When Sb<sub>4</sub>SeTe<sub>5</sub> [#8] is calculated with PBE+D3(BJ), the volume is 30.6 Å³/atom. We ran DFT-PBEsol on the (11-20) surface of SrZn2Sb2 [P-3m1] (6.8 Å film) and found that its electron affinity is 3.30 eV. We ran DFT-PBEsol on NiPd3 [Pm-3m] and found that its density is 11.51 g/cm³, its mean distance to the nearest neighbour is 2.682 Å, its lattice constant a is 3.792 Å, its mean distance from Ni to its 12 nearest neighbours is 2.682 Å and its mean distance from Pd to its 12 nearest neighbours is 2.682 Å. We ran DFT-PBEsol on Fe at the Zn position (next to 2 S and 2 Se) in Mg<sub>3</sub>Zn<sub>3</sub>S<sub>2</sub>Se<sub>4</sub> [#115] (Fe doping level: 8.33%) and found that its net spin moment of the cell is 3.999 μB and its largest spin moment on one atom is 3.232 μB. When Al<sub>4</sub>P<sub>2</sub>AsSb [#25] is calculated with PW91 (remark: doubtful), the hole mass (harmonic mean over directions) is 0.375 m_e. We ran MACE-MPA-0+D3(BJ) (machine-learned potential) on Cd<sub>2</sub>Zn<sub>3</sub>S<sub>3</sub>Se<sub>2</sub> [#160] and found that its lowest optical phonon at the zone centre (negative if imaginary) is 26.88 cm⁻¹. When high-temperature lanthanum borate(010) surface (film 7.7 angstroms in thickness) is calculated with PBE+D4, the ionization potential is 6.24 eV. We ran revTPSS on B2 TiZn [Pm-3m] (remark: doubtful: it includes the strain energy of another functional's geometry) and found that its formation energy is -0.22 eV/atom. When L12 trinickel silicide(111) surface (film 8.0 angstroms in thickness) is calculated with DFT-PBEsol, the work function is 5.08 eV. We ran GFN1-xTB (tight binding) on SnSi<sub>5</sub>Ge<sub>5</sub>C [#6] and found that its volume is 21.5 Å³/atom. We ran DFT-PBEsol on GeC<sub>3</sub>Si<sub>6</sub> [#8] and found that its density is 3.252 g/cm³, its mean distance to the nearest neighbour is 1.899 Å, its lattice constant a is 11.40 Å, its lattice constant b is 3.334 Å, its lattice constant c is 8.465 Å and its β of the conventional cell is 118.4 °. When In3GaAl2N6 [Cm] is calculated with MACE-MPA-0 (machine-learned potential), the bulk modulus is 136 GPa. When zinc-blende aluminum antimonide(110) surface (film 8.8 angstroms in thickness) is calculated with PBEsol+D3(BJ) (remark: doubtful: it includes the strain energy of another functional's geometry), the surface energy is 0.82 J/m2. When Cl at the C position in a sheet of YCI (Cl doping level: 25%) is calculated with optB86b-vdW (remark: doubtful), the work function is 4.66 eV. We ran rev-vdW-DF2 on an ultrathin sheet of CuSnO<sub>2</sub> [#99] (2 ML) (remark: doubtful) and found that its density of states within about 0.2 eV of the Fermi level is 0.326 states/eV per atom. We ran HSE06@PBE on Al<sub>6</sub>SbP<sub>2</sub>As<sub>3</sub>(10-10) surface [#157] (film 12.0 angstroms in thickness) and found that its theoretical smallest direct gap is 2.200 eV. When a neutral native C interstitial in Ti<sub>2</sub>CN [#166] (28-atom host supercell, chemical potentials taken from the elemental phases) is calculated with PET-OMat-S (machine-learned potential), the formation energy is 5.39 eV. When monoclinic KO<sub>3</sub>Cl(010) surface [#11] (film 8.4 angstroms in thickness) is calculated with DFT-PBEsol, the electron affinity is 1.57 eV. When the (100) surface plane of yttrium niobate (YNbO<sub>4</sub>) [#4] (film 15.3 angstroms in thickness) is calculated with SevenNet-0+D3(BJ) (machine-learned potential), the surface energy is 1.21 J/m2. When KLiTaNbO<sub>6</sub> [#5] is calculated with DFT-PBEsol, the mean electronic relative permittivity is 3.901 and the long-wavelength refractive index (mean over directions) is 1.975. When neutral Ir on the Ti site in TiIrO<sub>4</sub> [#119] (30-atom supercell) is calculated with DFT-PBE, the density of states within about 0.4 eV of the Fermi level is 0.480 states/eV per atom. When Mg<sub>2</sub>SnZn<sub>9</sub>O<sub>12</sub> [#157] is calculated with DFT-PBEsol, the electron effective mass is 0.27 m_e. We ran SevenNet-0+D3(BJ) (machine-learned potential) on WMo3S8 [P-6m2] and found that its elastic constant C44 is 15.20 GPa. We ran DFT-PBE on Al<sub>6</sub>N<sub>4</sub>AsP [#8] and found that its bulk modulus is 133 GPa. When LaSbRu<sub>2</sub>O<sub>6</sub> [#146] is calculated with DFT-PBE, the lattice constant a is 5.730 Å and the lattice constant c is 13.15 Å. When rock-salt sodium bromide [#225] is calculated with PET-MAD-S 1.6 (machine-learned potential), the formation energy is -1.91 eV/atom. Experiment gives it a formation enthalpy of -360 kJ/mol (298 K). We ran rigid-ion Morse (force field) on Zn<sub>2</sub>SnGeO<sub>6</sub> [#146] and found that its shear modulus (Hill average) is 72.01 GPa, its Young's modulus (Hill average) is 188.6 GPa, its highest zone-centre vibration of the computed cell is 808.7 cm⁻¹ and its energy of mixing from ZnGeO3 and ZnSnO3 in the R-3 structure is 9.396 meV/atom. We ran PET-MAD-S 1.6 (machine-learned potential) on AuAlGa(110) surface [#216] (film 4.3 angstroms in thickness) and found that its surface energy is 1.06 J/m2. We ran MACE-MPA-0 (machine-learned potential) on MgZn<sub>3</sub>O<sub>4</sub> [#221] and found that its energy of mixing from MgO and ZnO in the Fm-3m structure is -5.982 meV/atom. When the neutral P vacancy (next to 1 Al and 3 Ga) in InGaAlP<sub>3</sub> [#156] (24-atom supercell) is calculated with HSEsol, the theoretical widest gap near the Fermi level is 0.283 eV and the theoretical gap between filled and empty levels is 0.000 eV. When an ultrathin sheet of CrGaS<sub>2</sub>Br<sub>2</sub> [#25] (2 ML) is calculated with DFT (LDA), the largest spin moment on one atom is 2.670 μB. We ran DFT (LDA) on V<sub>2</sub>CB(110) surface [#123] (film 6.3 angstroms in thickness) and found that its work function is 4.93 eV.